Simulation summary

InGaZnO$_4$ in the amorphous state, Ga atom (neighbours O at 1.81, 1.82, 1.86 and 1.90 Å; nearest metal Zn at 3.09 Å; 2.46 Å from the defect) at interstitial H (charge +1; as a hydroxyl; nearest metals Ga at 2.5 Å, Ga at 2.6 Å, In at 2.6 Å, Ga at 2.9 Å and Zn at 3.1 Å) by r2SCAN ΔSCF (remark: not checked against measurements; a learned potential made the glass; without the cell's charged background, about 0.2 eV higher per unit of positive charge) → Ga 2p core-level shift (CLS) from the mean Ga binding energy in the pristine film 0.36 eV